Simulation summary

- AlBN2 in P-4m2, biaxially strained by +3% in the (110) plane: HSE06@PBE computed minimum direct band gap 4.494 eV